Computed values

Within PBEsol on HSE06 geometries, Cr on Zr's site in monoclinic ZrO2 in P21/c (charge -1, spin 3/2, about C1 symmetry, nucleus: Zr with 7 O at 2.05 to 2.27 Å, 3.12 Å from the atom with the most spin) (remark: hardly checked against measurements for such a metal; the isotropic part lacks core polarization) is found to have a Zr-91 spin-dipolar hyperfine constant A_dip (A∥ = A_iso + 2A_dip) of -0.42 MHz.
Sr replacing Hf adjacent to Mg replacing Hf (SrHf–MgHf) in ordered Hf₀.₅Zr₀.₅O₂ in No. 7 (polar orthorhombic phase, Hf and Zr in alternate (001) planes, charge -1, spin 1/2, about C1 symmetry, nucleus: Zr with 7 O at 2.04 to 2.50 Å, 3.46 Å from the atom with the most spin) was studied in r2SCAN on HSE06 geometries (remark: this charge is never the stable one; the isotropic part lacks core polarization; in a test radical the isotropic part was over 25% off the all-electron value), where its Zr-91 spin-dipolar hyperfine constant A_dip (A∥ = A_iso + 2A_dip) equals -0.51 MHz.
H at an interstitial site adjacent to F replacing O (Hᵢ–F_O) in zircon (ZrSiO₄) (charge +1, spin 1/2, about C1 symmetry, nucleus: Zr with 7 O at 2.12 to 2.49 Å and 1 F at 2.35 Å, with the most spin) was studied in r2SCAN on HSE06 geometries (remark: hardly checked against measurements for such a metal; this charge is never the stable one; the orbital term is left out, and may be large; the isotropic part lacks core polarization; in a test radical the isotropic part was over 25% off the all-electron value), where its Zr-91 spin-dipolar hyperfine constant A_dip (A∥ = A_iso + 2A_dip) equals 23.6 MHz.
Within DD-PBE0 on HSE06 geometries, Zr on Al's site next to a vacancy of Al in wurtzite AlN in P63mc (charge +1, spin 3/2, about Cs symmetry, nucleus: Zr with 5 N at 1.96 to 2.93 Å, part of the defect, 4.45 Å from the atom with the most spin) (remark: the ground state is unsure; the isotropic part lacks core polarization) is found to have a Zr-91 spin-dipolar hyperfine constant A_dip (A∥ = A_iso + 2A_dip) of -0.30 MHz.
Zr replacing Hf adjacent to Sr replacing Hf (ZrHf–SrHf) in monoclinic HfO₂ (charge -1, spin 1/2, about C1 symmetry, nucleus: Zr with 7 O at 1.94 to 2.29 Å, part of the defect, 3.84 Å from the atom with the most spin) was studied in HSE06 (remark: the isotropic part lacks core polarization), where its Zr-91 spin-dipolar hyperfine constant A_dip (A∥ = A_iso + 2A_dip) equals -0.09 MHz.
Within DD-PBE0 on HSE06 geometries, Li at an interstitial site adjacent to Zr replacing Si (Liᵢ–Zr_Si) in alpha-quartz SiO₂ (charge 0, spin 1/2, about C2 symmetry, nucleus: Zr with 4 O at 1.95 to 2.08 Å, part of the defect and with the most spin) (remark: hardly checked against measurements for such a metal; the orbital term is left out, and may be large; the isotropic part lacks core polarization) is found to have a Zr-91 spin-dipolar hyperfine constant A_dip (A∥ = A_iso + 2A_dip) of 14.6 MHz.